Crystal  Space group  System  Functional  Remark  Result
W(110) (clean surface)  -  reaction Mo(CO)6 → Mo(CO)5* + CO* at a full inhibitor layer of pyridine (bound by pyridine → C5H4N* + ½ H2; 4.7 per nm²), less one molecule per cell,, 1.48 nm² cell, gas at 10 Pa  transition-state theory on optB88-vdW//r2SCAN+rVV10  not checked against measurements; from a constrained structure, not a true saddle; other bonds change too; the inhibitors move aside, over an unknown barrier; the top may be a constrained point on the way into the layer; with estimated vibrations  base-10 logarithm of the per-site net rate in s⁻¹ at 150 °C, assuming no competing reactions 1.3; base-10 logarithm of the per-site net rate in s⁻¹ at 250 °C, assuming no competing reactions 0.5; base-10 logarithm of the per-site net rate in s⁻¹ at 350 °C, assuming no competing reactions 0.0
short-circuited Ru(0001)/Hf₀.₅Zr₀.₅O₂(111)/Ru(0001) capacitor with a polar Pca2_1 film  -  6 cation planes thick, ordered alloy, hcp Ru strained to fit the film, abrupt single-domain model, polarization counted from cubic fluorite, with 1/2 O removed and 1/2 N added for each outermost cation at its top interface, at the bottom electrode  RPBE on r2SCAN+rVV10 geometries  the same calculation in r2SCAN+rVV10 missed its lab check; includes any change in the interface's bonding  change in electron Schottky barrier height on polarization reversal (P away from minus toward the electrode) -0.24 eV
GaF₃(01-12), fivefold site  -  reaction Ga* + F* + HNMe2(g) → Ga(NMe2)* + HF(g) at a top Ga atom (originally bonded to 5 F), 2.01 nm² cell  RPBE//r2SCAN+rVV10  not checked against measurements; a state may be metastable; a structure isn't fully relaxed; its electronic state is in doubt  reaction energy of ligand uptake 1.83 eV
Au vacancy on Al-terminated P21/m AuAl(001)  -  ideal cut, lowest-energy termination, cell with β = 92°  RPBE  not checked against measurements; its lowest form is Au vacancy plus Al on Au's site plus Au on Al's site; may depend on the cell's size; this ideal face wouldn't be stable in equilibrium  300 °C effective formation energy referred to the bulk crystal at stoichiometry -0.43 eV
process CoFCl₂(g) + e⁻ → CoFCl(g) + Cl⁺(g) + 2e⁻  -  -  CCSD(T)//ωB97X-D3(BJ)  not checked against measurements  thermochemical threshold at 0 K 14.90 eV
gas-phase dissociation AcOMe → CH3CO + OCH3  -  parent molecule: methyl acetate  ωB97M-V//ωB97X-D3(BJ)  not checked against measurements  bond dissociation energy (BDE) at 0 K 4.21 eV
aqueous reaction Zr(OH)₃-NH₂ + F⁻ (Zr–N cleavage, cluster model of an oxidized Zr nitride surface)  -  3 further explicit waters, etchant at 1 mol/L, a path on which the metal first binds the new group  r2SCAN-D4/SMD//B3LYP-D4  this method missed its lab check; the change with temperature is unreliable; the metal has fewer neighbors than in many solids, so may react far more easily than its film; the metal may hold too few waters; ωB97M-V's barriers on metals are below measured ones  log10 of the pseudo-first-order Eyring rate constant per bond in s⁻¹ at 80 °C and 1 mol/L etchant 7.6
α-quartz SiO₂  -  B–Mg complex (B(Si)–Mg(Si)), charge 0, spin 1/2, about C1 symmetry, nucleus: Si with 4 O at 1.57 to 1.66 Å, 4.27 Å from the atom with the most spin  r2SCAN on HSE06 geometries  -  site spin magnetisation (Voronoi-cell integration) 0.000 electrons
rutile SnO₂  P4₂/mnm  F–vacancy complex (F(O)–V(Sn)), charge -2, spin 1/2, about C1 symmetry, nucleus: Sn with 6 O at 1.97 to 2.10 Å, 5.05 Å from the atom with the most spin  r2SCAN on HSE06 geometries  -  site spin magnetisation (Voronoi-cell integration) 0.000 electrons
H interstitial in amorphous In-Ga-Zn-O (In:Ga:Zn = 10:1:1)  -  mean over samples  HISS  a learned potential made the glass; not checked against measurements; some of its traps are shallow in r2SCAN, and may ionise in a larger cell  EC − ε(+1/-1) with each charge state at its lowest-energy site -0.84 eV
encounter complex for gas-phase conversion of MoF₆ and Al(CH₃)₂Cl into MoClF₅ and Al(CH₃)₂F by ligand exchange  -  singlet  r2SCAN-D4//ωB97X-D3(BJ)  not checked against measurements  enthalpy at 298 K with respect to the infinitely separated reactants -29.7 kJ mol⁻¹
GaN:In (33.3 cat%), layered hexagonal structure with the layers fixed flat  -  clamped to the wurtzite phase's (0001) plane at -2% biaxial strain, one quasi-random Ga32In16N48 cell  r²SCAN  not checked against measurements  a 3.238 angstrom; c-axis lattice constant 5.872 angstrom
[Fe(C₂H₆NO)(H₂O)₄]²⁺(aq)  -  octahedral, sextet, ligand bound by 1 alcohol O and 1 amine N; ligand, in any protonation state: ethanolamine  ωB97M-V/SMD//B3LYP-D4 with no outer waters  -  Fe partial atomic charge (IAO) 1.85 e; intrinsic atomic orbital charge on the ethanolamine ligand -0.32 e; ⟨q_IAO⟩ of the H₂O ligands 0.12 e; intrinsic atomic orbital (IAO) charge of the most positive hydrogen 0.447 e; electron spin population at the iron centre 4.25
Al₀.₇₅Sc₀.₂₅N:La (8.33 cat%), layered hexagonal structure with the layers fixed flat  -  clamped to the wurtzite phase's (0001) plane at +3% biaxial strain, one quasi-random Al32Sc12La4N48 cell  r2SCAN+rVV10  -  cell volume divided by the number of cation sites 22.53 Å3; c/a lattice parameter ratio 1.335; mean biaxial stress (tension positive) -9.1 GPa
the aqueous equilibrium [Cr(C2H3N3)(H2O)5]³⁺ ⇌ [Cr(C2H3N3)(OH)(H2O)4]²⁺ + H⁺  -  ligand, in any protonation state: 1,2,4-triazole  ωB97M-V/SMD//B3LYP-D4 with 12 explicit outer waters  this method missed its lab check; the method's mean absolute error on like measurements is 1.6 log units  pKa value at 25 °C 5.5; standard molar Gibbs energy of reaction at 25 °C 31.2 kJ mol⁻¹
O interstitial defect in a low-density amorphous InGaZnO₄ network (5.24 g cm⁻³)  -  at a site where it rests at charge 0 as a peroxide ion, with O bonded to Ga at 1.91 Å, Ga at 1.95 Å, and O bonded to In at 2.17 Å  HISS  a learned potential made the glass; not checked against measurements, and a related check on crystals missed; one site in one model  trap depth Ec − Et (-2/0) 1.32 eV; trap level Et − Ev (-2/0) 2.15 eV